Relaxed structures from a DFT study of these cases:
- H2 adsorbed on hydroxylated monoclinic ZrO2(-111), with 4.5 bridging OH per nm², carrying the product of O-H* + Ru(PhEt)(Et-chd) → O-Ru(PhEt)(Et-chd·H)*
- the reaction Ru(PhEt)(Et-chd·H)* + H2 → RuH(PhEt)(Et-chd·H)* + H* (with that H on an atom that held the fragment) on hydroxylated monoclinic ZrO2(-111), with 4.5 bridging OH per nm², carrying the product of O-H* + Ru(PhEt)(Et-chd) → O-Ru(PhEt)(Et-chd·H)*
- the reaction Ru(PhEt)(Et-chd·H)* + H2 → Ru(Et-chd·H)(H2)* + PhEt (with further changes of bonds, with the co-reactant's H-H bond parted) on hydroxylated monoclinic ZrO2(-111), with 4.5 bridging OH per nm², carrying the product of O-H* + Ru(PhEt)(Et-chd) → O-Ru(PhEt)(Et-chd·H)*
- the reaction Ru(PhEt)(Et-chd·H)* + H2 → RuH(PhEt)* + Et-chd·H2 on hydroxylated monoclinic ZrO2(-111), with 4.5 bridging OH per nm², carrying the product of O-H* + Ru(PhEt)(Et-chd) → O-Ru(PhEt)(Et-chd·H)*

They can include metastable forms and reference structures, such as a clean host or a free molecule. Learned potentials proposed many of the starting structures, and made any amorphous part.

A slab (C16H34O78RuZr36), relaxed in r2SCAN+rVV10 with the first 45 atoms held:
165
Lattice="11.9703 0 0 -4.9808 11.1149 0 0 0 30" pbc="T T F"
H 0.136 2.003 6.001
H 6.455 5.707 6.001
H 0.808 9.414 6
H 7.439 2.71 6.131
H 1.79 6.416 6.131
H -3.862 10.115 6.135
O -0.314 2.757 6.399
O 6.005 6.461 6.4
O 0.357 10.167 6.4
O 7.946 3.331 6.665
O 2.297 7.037 6.664
O -3.355 10.739 6.665
O 10.665 0.424 7.316
O 5.014 4.129 7.315
O -0.636 7.834 7.316
O 4.15 0.677 7.63
O 8.146 0.699 7.563
Zr 9.684 2.355 7.648
O -1.501 4.382 7.631
O 2.496 4.404 7.561
Zr 4.033 6.059 7.648
O -3.154 8.109 7.562
O 4.819 8.087 7.63
Zr -1.617 9.764 7.648
Zr 3.741 2.632 8.046
Zr -1.91 6.337 8.046
Zr 4.411 10.042 8.046
Zr 6.226 0.108 8.101
Zr 0.575 3.813 8.1
Zr 6.894 7.518 8.101
O 1.75 2.014 8.175
O 8.07 5.719 8.178
O 2.42 9.424 8.178
Zr 0.501 0.4 8.405
Zr 6.821 4.106 8.405
Zr 1.17 7.811 8.405
O 5.89 2.14 8.743
O 0.24 5.845 8.743
O 6.559 9.55 8.743
O -0.659 2.231 9.026
O 5.661 5.936 9.027
O 0.01 9.641 9.027
O 8.57 3.07 9.241
O 2.919 6.775 9.241
O -2.731 10.48 9.241
O 3.791 2.997 10.001
O -1.85 6.731 9.991
O 4.458 10.429 9.977
O 6.679 0.202 10.305
O 1.04 3.889 10.333
O 7.344 7.579 10.301
O 0.245 0.329 10.54
O 6.565 4.022 10.548
O 0.914 7.717 10.541
Zr 5.551 2.026 10.849
Zr 6.236 9.437 10.841
Zr -0.094 5.738 10.853
O 4.242 0.46 11.045
O -1.399 4.177 11.022
O 4.92 7.871 11.046
Zr 0.402 9.739 11.122
Zr -0.278 2.335 11.175
Zr 6.043 6.037 11.169
Zr 8.62 3.57 11.257
Zr 2.976 7.245 11.253
Zr -2.697 10.938 11.295
O 9.734 1.751 11.405
O 4.079 5.414 11.403
O -1.53 9.137 11.45
Zr 8.43 0.177 11.569
Zr 2.774 3.847 11.611
Zr -2.884 7.59 11.591
O 1.781 1.843 11.932
O 8.112 5.598 11.893
O 2.468 9.277 11.859
O -4.001 9.391 12.02
O 7.3 2.007 12.113
O 1.65 5.689 12.128
O 5.222 10.379 12.401
O 4.552 2.881 12.473
O -1.098 6.61 12.454
O 0.517 10.294 13.13
O -0.23 2.807 13.207
O 6.069 6.423 13.196
O 8.982 3.68 13.398
O 3.345 7.355 13.392
O -2.371 11.016 13.509
O 8.102 0.049 13.676
O 2.439 3.73 13.725
O -3.166 7.486 13.713
Zr 7.836 5.501 14.031
Zr 2.237 9.177 13.999
Zr 1.511 1.743 14.07
O 0.934 7.618 14.237
Zr 7.799 2.102 14.318
Zr 2.106 5.784 14.33
Zr 4.597 3.248 14.417
O 6.598 3.891 14.366
Zr -1.052 7.027 14.385
Zr 5.241 10.657 14.353
O 0.265 0.155 14.466
O 6.327 8.818 14.486
Zr -3.621 9.41 14.576
Zr -0.559 10.962 14.64
O 9.835 1.536 14.772
Zr -1.348 3.562 14.787
O 4.175 5.195 14.831
Zr 4.959 7.247 14.768
O 5.871 1.485 14.85
O 0.181 5.249 14.875
O -1.402 9.047 14.946
O -2.313 5.49 15.115
O 3.948 9.192 15.146
O 3.331 1.689 15.158
O 1.109 9.994 15.743
O 0.394 2.648 15.776
O 6.773 6.418 15.763
O 8.693 3.146 16.045
O 2.972 6.847 16.027
H 7.273 7.164 16.143
H 1.649 10.66 16.182
H 0.908 3.306 16.256
H 8.228 3.906 16.412
H 2.521 7.611 16.404
O -3.725 9.185 16.461
H -0.12 0.419 16.656
H -1.91 6.886 16.931
H 5.914 9.401 16.862
H -0.41 8.906 17.148
C 11.65 0.154 17.689
H 8.161 5.557 17.774
C 5.905 9.939 17.812
C -1.852 7.434 17.867
C -1.019 8.585 17.982
H 11.056 0.983 18.098
H 6.09 7.108 18.136
H 4.855 10.124 18.08
H 1.747 0.797 18.201
H -1.522 4.571 18.184
C 0.97 0.082 18.461
H 3.865 8.157 18.502
Ru -3.268 9.136 18.467
H 9.179 3.509 18.784
C 8.634 5.615 18.759
C 9.651 4.482 18.925
C -2.668 6.95 18.896
C 6.564 9.076 18.87
C 5.932 7.71 19.037
C -1.046 9.305 19.172
C 4.432 7.758 19.345
H -0.432 10.189 19.296
H 7.838 5.517 19.499
H 4.048 6.756 19.546
C -4.051 10.685 19.769
H -1.859 4.512 19.915
H 6.435 7.182 19.854
C -2.75 7.75 20.077
C 6.687 9.911 20.148
H 4.223 8.383 20.217
C -1.923 8.892 20.211
H 5.808 10.54 20.374
H -3.352 11.039 20.519
H 8.581 7.444 20.896
H 6.875 9.28 21.023
H -1.976 9.471 21.124

A slab (C8H22O78RuZr36), relaxed in r2SCAN+rVV10 with the first 45 atoms held:
145
Lattice="11.9703 0 0 -4.9808 11.1149 0 0 0 30" pbc="T T F"
H 0.136 2.003 6.001
H 6.455 5.707 6.001
H 0.808 9.414 6
H 7.439 2.71 6.131
H 1.79 6.416 6.131
H -3.862 10.115 6.135
O -0.314 2.757 6.399
O 6.005 6.461 6.4
O 0.357 10.167 6.4
O 7.946 3.331 6.665
O 2.297 7.037 6.664
O -3.355 10.739 6.665
O 10.665 0.424 7.316
O 5.014 4.129 7.315
O -0.636 7.834 7.316
O 4.15 0.677 7.63
O 8.146 0.699 7.563
Zr 9.684 2.355 7.648
O -1.501 4.382 7.631
O 2.496 4.404 7.561
Zr 4.033 6.059 7.648
O -3.154 8.109 7.562
O 4.819 8.087 7.63
Zr -1.617 9.764 7.648
Zr 3.741 2.632 8.046
Zr -1.91 6.337 8.046
Zr 4.411 10.042 8.046
Zr 6.226 0.108 8.101
Zr 0.575 3.813 8.1
Zr 6.894 7.518 8.101
O 1.75 2.014 8.175
O 8.07 5.719 8.178
O 2.42 9.424 8.178
Zr 0.501 0.4 8.405
Zr 6.821 4.106 8.405
Zr 1.17 7.811 8.405
O 5.89 2.14 8.743
O 0.24 5.845 8.743
O 6.559 9.55 8.743
O -0.659 2.231 9.026
O 5.661 5.936 9.027
O 0.01 9.641 9.027
O 8.57 3.07 9.241
O 2.919 6.775 9.241
O -2.731 10.48 9.241
O 3.797 3.019 9.984
O -1.855 6.723 9.994
O 4.468 10.42 9.99
O 6.687 0.19 10.311
O 1.03 3.904 10.316
O 7.362 7.606 10.327
O 0.239 0.313 10.545
O 6.564 4.023 10.547
O 0.912 7.727 10.544
Zr 5.56 2.027 10.839
Zr -0.097 5.742 10.85
Zr 6.24 9.436 10.849
O 4.242 0.466 11.004
O -1.407 4.166 11.015
O 4.919 7.873 11.008
Zr -0.285 2.34 11.164
Zr 6.042 6.049 11.173
Zr 0.386 9.75 11.163
Zr 8.617 3.555 11.262
Zr 2.973 7.26 11.258
Zr -2.689 10.969 11.262
O 9.741 1.721 11.42
O 4.096 5.431 11.428
O -1.555 9.141 11.429
Zr 8.425 0.154 11.582
Zr 2.768 3.866 11.576
Zr -2.864 7.573 11.617
O 1.765 1.884 11.884
O 8.099 5.581 11.895
O 2.452 9.277 11.888
O 7.296 1.985 12.1
O 1.656 5.709 12.108
O -3.994 9.405 12.12
O 4.532 2.874 12.431
O 5.208 10.285 12.448
O -1.105 6.576 12.458
O -0.231 2.829 13.199
O 6.097 6.557 13.201
O 0.483 10.277 13.173
O 8.983 3.634 13.389
O 3.355 7.379 13.401
O -2.319 11.1 13.38
O 8.093 0.048 13.694
O 2.449 3.771 13.675
O -3.192 7.458 13.729
Zr 1.513 1.79 14.042
Zr 7.847 5.487 14.024
Zr 2.182 9.188 14.014
O 6.581 3.891 14.226
O 0.272 0.174 14.274
Zr 7.756 2.081 14.31
Zr 2.141 5.794 14.321
O 0.964 7.571 14.294
Zr 4.594 3.296 14.358
Zr -1.023 6.877 14.433
Zr -3.531 9.52 14.377
Zr 5.264 10.665 14.385
O -1.324 8.919 14.631
Zr -0.681 11.066 14.719
O 9.833 1.509 14.808
Zr -1.357 3.499 14.781
O 4.197 5.239 14.795
Zr 4.983 7.264 14.795
O 5.824 1.516 14.856
O 0.218 5.167 14.86
O 6.496 8.914 14.884
O 3.309 1.82 15.102
O -2.325 5.39 15.106
O 3.967 9.183 15.133
O 0.365 2.558 15.77
O 6.72 6.264 15.769
O 0.938 9.976 15.81
O -2.46 10.484 15.942
O 8.563 3.091 16.036
O 3.021 6.839 16.052
H 0.888 3.127 16.343
H 7.256 6.852 16.317
H 8.08 3.837 16.41
H 2.576 7.616 16.41
H 1.438 10.6 16.351
H -2.825 8.03 16.459
Ru -1.501 8.84 16.644
H -0.105 6.179 17.149
H 9.961 4.392 17.561
C -0.764 6.891 17.64
H 0.873 8.301 17.986
C -0.176 8.082 18.14
C -1.948 6.365 18.337
C -2.071 4.891 18.533
C -2.435 8.698 18.658
C -1.056 9.052 18.705
C -2.791 7.29 18.844
H 8.911 4.653 18.937
H -3.162 9.463 18.903
H -0.712 10.028 19.024
H 0.015 4.552 19.06
C -0.981 4.327 19.449
H 8.29 7.022 19.404
H -1.072 3.244 19.534
H -1.05 4.76 20.449

A slab (C16H34O78RuZr36), relaxed in r2SCAN+rVV10 with the first 45 atoms held:
165
Lattice="11.9703 0 0 -4.9808 11.1149 0 0 0 30" pbc="T T F"
H 0.136 2.003 6.001
H 6.455 5.707 6.001
H 0.808 9.414 6
H 7.439 2.71 6.131
H 1.79 6.416 6.131
H -3.862 10.115 6.135
O -0.314 2.757 6.399
O 6.005 6.461 6.4
O 0.357 10.167 6.4
O 7.946 3.331 6.665
O 2.297 7.037 6.664
O -3.355 10.739 6.665
O 10.665 0.424 7.316
O 5.014 4.129 7.315
O -0.636 7.834 7.316
O 4.15 0.677 7.63
O 8.146 0.699 7.563
Zr 9.684 2.355 7.648
O -1.501 4.382 7.631
O 2.496 4.404 7.561
Zr 4.033 6.059 7.648
O -3.154 8.109 7.562
O 4.819 8.087 7.63
Zr -1.617 9.764 7.648
Zr 3.741 2.632 8.046
Zr -1.91 6.337 8.046
Zr 4.411 10.042 8.046
Zr 6.226 0.108 8.101
Zr 0.575 3.813 8.1
Zr 6.894 7.518 8.101
O 1.75 2.014 8.175
O 8.07 5.719 8.178
O 2.42 9.424 8.178
Zr 0.501 0.4 8.405
Zr 6.821 4.106 8.405
Zr 1.17 7.811 8.405
O 5.89 2.14 8.743
O 0.24 5.845 8.743
O 6.559 9.55 8.743
O -0.659 2.231 9.026
O 5.661 5.936 9.027
O 0.01 9.641 9.027
O 8.57 3.07 9.241
O 2.919 6.775 9.241
O -2.731 10.48 9.241
O 3.79 2.997 9.999
O -1.853 6.73 9.995
O 4.46 10.427 9.975
O 6.677 0.202 10.303
O 1.038 3.889 10.334
O 7.348 7.577 10.302
O 0.247 0.327 10.539
O 6.566 4.023 10.548
O 0.913 7.718 10.541
Zr 5.55 2.026 10.848
Zr 6.243 9.432 10.833
Zr -0.1 5.743 10.857
O 4.241 0.459 11.049
O -1.4 4.177 11.028
O 4.921 7.871 11.04
Zr 0.4 9.74 11.127
Zr -0.277 2.333 11.171
Zr 6.043 6.038 11.167
Zr 8.619 3.567 11.257
Zr 2.976 7.247 11.251
Zr -2.697 10.933 11.3
O 9.734 1.748 11.399
O 4.081 5.416 11.403
O -1.532 9.137 11.45
Zr 8.427 0.177 11.561
Zr 2.773 3.849 11.608
Zr -2.883 7.591 11.608
O 1.784 1.838 11.931
O 8.113 5.597 11.9
O 2.467 9.28 11.851
O -4.004 9.389 12.026
O 7.296 2.002 12.11
O 1.651 5.691 12.125
O 5.235 10.376 12.392
O 4.551 2.886 12.468
O -1.097 6.616 12.465
O 0.51 10.292 13.139
O -0.233 2.789 13.203
O 6.073 6.439 13.193
O 8.977 3.657 13.392
O 3.353 7.359 13.388
O -2.375 11.014 13.526
O 8.111 0.05 13.664
O 2.433 3.732 13.72
O -3.169 7.491 13.733
Zr 7.836 5.495 14.03
Zr 2.239 9.178 13.99
Zr 1.517 1.739 14.065
O 0.937 7.612 14.22
Zr 7.797 2.096 14.322
Zr 2.107 5.787 14.324
Zr 5.256 10.658 14.332
Zr 4.597 3.251 14.41
O 6.598 3.885 14.353
Zr -1.048 7.027 14.404
O 0.271 0.158 14.535
O 6.34 8.825 14.548
Zr -3.61 9.409 14.631
Zr -0.553 10.961 14.667
O 9.836 1.525 14.792
Zr -1.354 3.555 14.776
O 4.171 5.197 14.829
Zr 4.963 7.243 14.766
O 5.873 1.485 14.856
O 0.196 5.24 14.891
O -1.397 9.044 14.945
O 3.334 1.705 15.139
O -2.304 5.468 15.069
O 3.959 9.199 15.139
O 1.152 9.974 15.718
O 0.397 2.656 15.779
O 6.752 6.385 15.764
O 8.708 3.159 16.049
O 2.974 6.86 16.027
H 0.88 3.402 16.153
H 7.245 7.11 16.184
H 1.683 10.622 16.193
H 8.258 3.922 16.43
H 2.507 7.624 16.385
O -3.684 9.211 16.524
H 11.626 0.632 16.82
H -2.607 6.762 16.91
H 5.019 9.798 16.919
H -1.371 8.701 17.127
H 2.877 0.218 17.316
H -0.436 10.706 17.3
C 11.467 0.096 17.751
C 5.583 10.106 17.791
C 3.806 0.148 17.886
H 1.48 1.915 17.875
H 4.193 1.158 18.036
C -2.44 7.013 17.956
C -1.535 8.249 18.103
H -0.725 3.005 18.348
H -1.976 6.12 18.401
H 7.391 6.583 18.386
H -0.551 7.97 18.514
Ru 7.68 9.364 18.49
C 8.212 7.248 18.643
C 1.003 1.793 18.848
C 0.236 0.507 18.865
H 4.725 8.559 19.026
C -2.188 9.239 19.046
C 5.414 9.393 18.976
C 0.064 2.977 19.103
H 0.612 3.921 19.065
C -1.418 10.528 19.199
H 1.789 1.771 19.606
H -0.446 10.297 19.668
H 3.045 0.069 19.905
C 8.221 7.829 19.924
C -4.837 10.813 20.039
H -0.413 2.9 20.083
C 6.202 9.749 20.1
C -2.483 8.512 20.356
H 7.447 7.572 20.639
H -1.68 7.828 20.686
H -4.258 11.073 20.918
H 6.108 9.183 21.018
H -2.677 9.211 21.174
